Ba4Bi3KO in I4/mcm, #140
functional: r2SCAN and r2SCAN+rVV10
ω_LO,max: 320 1/cm

C4H6O7Sr in P21, #4
functional: r2SCAN and r2SCAN+rVV10
ω_LO,max: 3764 1/cm

NiO2Rb3 in P42/mnm, #136
functional: r2SCAN+rVV10 and HSE06
ω_LO,max: 715 1/cm

Sr2Mg2P3 in C2/m
functional: DFT-r2SCAN
ω_LO,max: 381 1/cm

SnGeSi2 in I-42d
functional: DFT-r2SCAN
ω_LO,max: 394 1/cm

Hf2S6Te in C2/m, #12
functional: r2SCAN and r2SCAN+rVV10
ω_LO,max: 329 1/cm

MgO6Ta2 in P321, #150
functional: DFT-r2SCAN
ω_LO,max: 854 1/cm

As3GaO9 in Cc, #9
functional: DFT-r2SCAN
ω_LO,max: 1017 1/cm

CaF6InV in P312, #149
functional: r2SCAN+U and HSE06
ω_LO,max: 563 1/cm

CFO3Rb3 in R-3c, #167
functional: DFT-r2SCAN
ω_LO,max: 1439 1/cm

F7K3Ni2 in I4/mmm, #139
functional: r2SCAN+U and HSE06
ω_LO,max: 516 1/cm

cubic perovskite Cl3MnRb
functional: r2SCAN+U and HSE06
ω_LO,max: 288 1/cm

Pb3ZrTi2O9 in Cm
functional: DFT-r2SCAN
ω_LO,max: 821 1/cm

Na6(PO4)2·H2O in C2/c, #15
functional: DFT-r2SCAN
ω_LO,max: 3272 1/cm

Mg2MnMoO6 in P1, #1
functional: r2SCAN+U and HSE06
ω_LO,max: 815 1/cm

claudetite (As2O3)
functional: r2SCAN and r2SCAN+rVV10
ω_LO,max: 857 1/cm

CuNb3O8 in P21/c
functional: DFT-r2SCAN
ω_LO,max: 849 1/cm

NaPSn in P63mc, #186
functional: r2SCAN and r2SCAN+rVV10
ω_LO,max: 325 1/cm

Sr4MnRuO8 in Cmmm
functional: r2SCAN+U and HSE06
ω_LO,max: 752 1/cm

AgO11P3V2 in C2/c, #15
functional: r2SCAN+U and HSE06
ω_LO,max: 1239 1/cm

Al2MnO8Te in Cmmm, #65
functional: r2SCAN+U and HSE06
ω_LO,max: 875 1/cm

O4SSiY2 in Pbcm, #57
functional: DFT-r2SCAN
ω_LO,max: 1017 1/cm

BaO6RuTe in P312, #149
functional: r2SCAN and HSE06
ω_LO,max: 701 1/cm

Ag2F6Sr in P21/m, #11
functional: r2SCAN and HSE06
ω_LO,max: 481 1/cm